First-principles data

optB88-vdW//r2SCAN+rVV10 gives the reaction HfCp(NMe2)3 → C11H22HfN3* + H* (by C-H scission; HfCp(NMe2)3 = (cyclopentadienyl)tris(dimethylamido)hafnium) at a full inhibitor layer of HCOOH (bound by HCOOH → CHO2* + ½ H2; 7.6 per nm²), less one molecule per cell, on clean ruthenium (0001) surface (1.57 nm² cell) (remark: not checked against measurements; an unconfirmed saddle; the inhibitors move aside, over an unknown barrier) a transition-state energy referenced to the reactants at infinite separation of -0.14 eV, an activation barrier relative to the adsorbed state of 1.06 eV and an inhibitor-induced shift in transition-state energy (inhibited minus uninhibited surface, each at its best site) of 2.04 eV.
rev-vdW-DF2//r2SCAN+rVV10 predicts that the reaction MoCl5 → MoCl4* + Cl* at a full inhibitor layer of acetic acid (bound by AcOH → C2H3O2* + ½ H2; 5.6 per nm²) on clean TiN(100) (1.78 nm² cell) (remark: not checked against measurements; from a constrained structure, not a true saddle) has a transition-state energy referenced to the reactants at infinite separation of 1.03 eV and an inhibitor-induced shift in transition-state energy (inhibited minus uninhibited surface, each at its best site) of 5.86 eV.
optB88-vdW//r2SCAN+rVV10 predicts that the reaction [C6H13S]* + Hf(NMe2)4 → NMe2* + [C6H13S]Hf(NMe2)3 (Hf(NMe2)4 = tetrakis(dimethylamido)hafnium) at a full inhibitor layer of hexanethiol (bound by HexSH → C6H13S* + ½ H2; 6.1 per nm²) on clean copper (111) surface (1.48 nm² cell) (remark: not checked against measurements; a surface atom is drawn up, over an unknown barrier; an inhibitor lifts off the surface, over an unknown barrier; from a constrained structure, not a true saddle) has a transition-state energy referenced to the reactants at infinite separation of 2.57 eV and an activation barrier relative to the adsorbed state of 3.21 eV.
rev-vdW-DF2//r2SCAN+rVV10 predicts that the reaction [C4H7O2]* + Mo(CO)6 → [C4H7O2]Mo(CO)5* + CO at a full inhibitor layer of butanoic acid (bound by nPrCOOH + NH2* → C4H7O2* + NH3; 4.3 per nm²) on amorphous Si₃N₄ with 4.3×10¹⁴ cm⁻² NH₂ and 4.3×10¹⁴ cm⁻² NH (1.16 nm² cell) (remark: not checked against measurements; its edge-sharing tetrahedra may be unusually reactive; one patch of a glass that a learned potential made; the slab has a lower form) has a transition-state energy referenced to the reactants at infinite separation of 1.04 eV, an activation barrier relative to the adsorbed state of 1.44 eV, an energy of the adsorbed products relative to the separated reactants of 0.55 eV and a reaction energy including product desorption, relative to the separated reactants of 0.56 eV.
r2SCAN+rVV10 predicts that the reaction [C4H10O3P]H* + MoCl5 → [C4H10O3P]MoCl4* + HCl at a full inhibitor layer of butylphosphonic acid (bound by BuPO3H2 → PC4H10O3* + ½ H2; 5.4 per nm²) on clean tungsten (110) surface (1.48 nm² cell) (remark: not checked against measurements; from a constrained structure, not a true saddle) has a transition-state energy referenced to the reactants at infinite separation of 0.37 eV.
optB88-vdW//r2SCAN+rVV10 predicts that the reaction Hf(NMe2)4 → HfC8H24N4(H)* (in which the surface's O-H bond parts, with what it took from the surface in brackets; Hf(NMe2)4 = tetrakis(dimethylamido)hafnium) at a full inhibitor layer of acetylacetone (enol) (bound by Hacac + OH* → C5H7O2* + H2O; 3.3 per nm²) on a-HfO₂ (6.7 OH/nm²) (1.19 nm² cell) (remark: not checked against measurements; one patch of a glass that a learned potential made) has a transition-state energy referenced to the reactants at infinite separation of 0.13 eV, an activation barrier relative to the adsorbed state of 1.14 eV, an inhibitor-induced shift in transition-state energy (inhibited minus uninhibited surface, each at its best site) of 2.41 eV and an energy of the adsorbed products relative to the separated reactants of -0.72 eV.
optB88-vdW//r2SCAN+rVV10 gives the reaction O-H* + Ru(tmm)(CO)3 → O-Ru(CO)3(tmm·H)* (Ru(tmm)(CO)3 = tricarbonyl(trimethylenemethane)ruthenium) at a full inhibitor layer of butyltrihydroxysilane (bound by Si(nBu)(OH)3 → SiC4H11O3* + H*; 2.8 per nm²) on amorphous SiO₂ with a methylated surface, used as a model of SiOCH, having 2.8 Si-CH₃ and 1.4 OH per square nanometer (1.45 nm² cell) (remark: not checked against measurements; from a constrained structure, not a true saddle; one patch of a glass that a learned potential made; the slab may have a lower form; the true top may be higher) a transition-state energy referenced to the reactants at infinite separation of 1.38 eV, an activation barrier relative to the adsorbed state of 2.20 eV and an inhibitor-induced shift in transition-state energy (inhibited minus uninhibited surface, each at its best site) of 1.15 eV.
r2SCAN+rVV10 predicts that the etch step (*Ge)3GeF + HF(g) → (*Ge)2GeF2 + *GeH (HF breaking the Ge-Ge back bond) on Ge(111), with one F on each top Ge atom (1.25 nm² cell) (remark: this method missed its lab check on barriers; a structure isn't fully relaxed) has a ΔE‡ measured from the separated reactants of 1.46 eV.
optB88-vdW//r2SCAN+rVV10 gives the reaction Mo(PhEt)2 → C16H19Mo* + H* (by C-H scission; Mo(PhEt)2 = bis(ethylbenzene)molybdenum) at a full inhibitor layer of acetic acid (bound by AcOH → C2H3O* + O* + ½ H2; 3.9 per nm²), less one molecule per cell, on clean molybdenum (110) surface (1.54 nm² cell) (remark: not checked against measurements; an unconfirmed saddle; the inhibitors move aside, over an unknown barrier) a transition-state energy referenced to the reactants at infinite separation of -1.35 eV and an inhibitor-induced shift in transition-state energy (inhibited minus uninhibited surface, each at its best site) of 1.51 eV.
rev-vdW-DF2 on r2SCAN+rVV10 geometries predicts that the reaction Si-CH3 + HF → Si-F + CH4 of one molecule with one Si-CH3 bond in hydrogenated amorphous silicon carbide (SiC:H) with 42% H (modelled as Si40C44H60) (at one 1.89 Å bond picked for a low product, with the attacked Si bonded to 4 C, and the leaving C to 3 H and 1 Si at angles of 104°, 109° and 122° to the bond) (remark: barely checked against measurements; the glass is a bond-switching model; probably about 0.2 eV too low, to judge by coupled cluster on molecules) has an E_TS (vs. free gas + empty glass) of 1.42 eV and an activation energy E_a from the lowest-energy pre-reaction state at the bond of 1.80 eV.
r2SCAN on r2SCAN+rVV10 geometries gives the reaction Si-C + HF → Si-F + H-C of one molecule with one Si-C bond in amorphous silicon oxycarbide with 9% C and no H (modelled as Si42C10O64) (lowest found in a search over such bonds) (remark: barely checked against measurements; the glass is a bond-switching model; probably about 0.2 eV too low, to judge by coupled cluster on molecules) an E_TS (vs. free gas + empty glass) of 0.88 eV.
r2SCAN on r2SCAN+rVV10 geometries gives the reaction Si-O + HCl → Si-Cl + H-O of one molecule with one Si-O bond in carbon-doped oxide (SiCOH) with two CH3 for every three Si (amorphous Si₂₇C₁₈O₄₅H₅₄ model) (at one 1.63 Å bond picked for a low transition state, with the attacked Si bonded to 3 O and 1 C, and the leaving O to 2 Si at an angle of 140° to the bond) (remark: barely checked against measurements; the glass is a bond-switching model; probably about 0.2 eV too low, to judge by coupled cluster on molecules) an E_TS (vs. free gas + empty glass) of 1.04 eV and an activation energy E_a from the lowest-energy pre-reaction state at the bond of 1.21 eV.
rev-vdW-DF2//r2SCAN+rVV10 gives the reaction O-[C2H5]* + MoO2Cl2 → O-MoOCl2(O[C2H5])* at a full inhibitor layer of iodoethane (bound by EtI + H* → C2H5* + HI; 4.5 per nm²), less one molecule per cell, on a-Al₂O₃ (7.2 OH/nm²) (1.11 nm² cell) (remark: not checked against measurements; one patch of a glass that a learned potential made; the slab has a lower form) a transition-state energy referenced to the reactants at infinite separation of 1.57 eV, an activation barrier relative to the adsorbed state of 2.41 eV and an energy of the adsorbed products relative to the separated reactants of -0.67 eV.
PBE0-D3(BJ) on r2SCAN+rVV10 geometries gives the reaction Hf-O + HCl → Hf-Cl + H-O of one molecule with one Hf-O bond in amorphous HfSiO4 (at one 1.99 Å bond picked for a low transition state, with the attacked Hf bonded to 5 O, and the leaving O to 1 Si and 1 Hf at an angle of 109° to the bond) (remark: barely checked against measurements; a learned potential made the glass; probably about 0.2 eV too low, to judge by coupled cluster on molecules; the search is unsure in glasses with a metal; the attacked bond doesn't fully break) an E_TS (vs. free gas + empty glass) of -0.24 eV and an activation energy E_a from the lowest-energy pre-reaction state at the bond of 0.26 eV.
r2SCAN+rVV10 gives the reaction HfCl4 → HfCl3* + Cl* at a full inhibitor layer of ethanol (bound by EtOH → C2H5O* + H*; 5.1 per nm²) on bare C54-phase TiSi₂(001) (1.57 nm² cell) (remark: not checked against measurements; the inhibitors move aside, over an unknown barrier; the slab has a lower form; the top may be a constrained point on the way into the layer) a transition-state energy referenced to the reactants at infinite separation of 0.14 eV and an inhibitor-induced shift in transition-state energy (inhibited minus uninhibited surface, each at its best site) of 3.54 eV.
PBE0-D3(BJ) on r2SCAN+rVV10 geometries gives the reaction Si-Si + HF → Si-F + H-Si of one molecule with one Si-Si bond in hydrogenated amorphous Si network (H₁₂Si₁₀₈) in which 10% of the atoms are H (at one 2.49 Å bond picked for a low transition state, with the attacked Si bonded to 4 Si, and the leaving Si to 4 Si at angles of 82°, 111° and 132° to the bond) (remark: barely checked against measurements; a learned potential made the glass; other bonds change too; some cells of the glass have a lower form; probably about 0.2 eV too low, to judge by coupled cluster on molecules; the highest of 2 saddles) an E_TS (vs. free gas + empty glass) of 0.76 eV.
rev-vdW-DF2 on r2SCAN+rVV10 geometries gives the reaction Si-O + NH3 → Si-NH2 + H-O of one molecule with one Si-O bond in BPSG (Si₂₈B₆P₄O₇₅ model, Si:B:P = 14:3:2) (at one 1.66 Å bond picked for a low transition state, with the attacked Si bonded to 4 O, and the leaving O to 1 P and 1 Si at an angle of 123° to the bond) (remark: barely checked against measurements; the glass is a bond-switching model; other bonds change too; probably about 0.2 eV too low, to judge by coupled cluster on molecules; includes a lasting rearrangement of the glass) an E_TS (vs. free gas + empty glass) of 0.28 eV.
ωB97M-V//r2SCAN+rVV10 predicts that the reaction O-H* + HfCp(OMe)3 → O-Hf(OMe)3* + CpH (HfCp(OMe)3 = (cyclopentadienyl)trimethoxohafnium) on a-Ta₂O₅ (4.7 OH/nm²) (1.27 nm² cell) (remark: r2SCAN+rVV10 missed its lab check on barriers; one patch of a glass that a learned potential made; the slab has a lower form) has a transition-state energy referenced to the reactants at infinite separation of -1.16 eV.
r2SCAN+rVV10 gives the reaction Si-CH3 + H2 → Si-H + CH4 of one molecule with one Si-CH3 bond in hydrogenated amorphous silicon carbonitride (SiCN:H) with 39% H (modelled as Si36N22C28H54) (mean over 3 typical bonds) (remark: barely checked against measurements; the glass is a bond-switching model; probably about 0.2 eV too low, to judge by coupled cluster on molecules) an E_TS (vs. free gas + empty glass) of 2.81 eV and an activation energy E_a from the lowest-energy pre-reaction state at the bond of 2.93 eV.
PBE0-D3(BJ) on r2SCAN+rVV10 geometries gives the reaction Si-O + HF → Si-F + H-O of one molecule with one Si-O bond in phosphosilicate glass (PSG) with P:Si = 1:8 (Si₃₂P₄O₇₄ model) (at one 1.61 Å bond picked as typical, with the attacked Si bonded to 4 O, and the leaving O to 2 Si at an angle of 162° to the bond) (remark: barely checked against measurements; the glass is a bond-switching model; probably about 0.2 eV too low, to judge by coupled cluster on molecules; a higher saddle may lie on the way) an E_TS (vs. free gas + empty glass) of 1.38 eV and an activation energy E_a from the lowest-energy pre-reaction state at the bond of 2.01 eV.
rev-vdW-DF2 on r2SCAN+rVV10 geometries predicts that the reaction Si-N + H2O → Si-OH + H-N of one molecule with one Si-N bond in amorphous SiBCN containing 8 atomic percent hydrogen (modeled as Si₂₈B₂₄N₅₄C₈H₁₀) (lowest found in a search over such bonds) (remark: barely checked against measurements; the glass is a bond-switching model; this glass's gap and easiest reactions may be those of defects; probably about 0.2 eV too low, to judge by coupled cluster on molecules; the molecule may have easier ways to react) has an E_TS (vs. free gas + empty glass) of -0.53 eV.
PBE0-D3(BJ) on r2SCAN+rVV10 geometries predicts that the reaction Y-O + H2O → Y-OH + H-O of one molecule with one Y-O bond in Y₂Si₂O₇ glass (mean over 3 typical bonds) (remark: barely checked against measurements; a learned potential made the glass; probably about 0.2 eV too low, to judge by coupled cluster on molecules; the search is unsure in glasses with a metal; many such bonds gave no path; at some sites the attacked bond doesn't fully break; at some sites the H passes by way of another atom) has an E_TS (vs. free gas + empty glass) of 0.73 eV.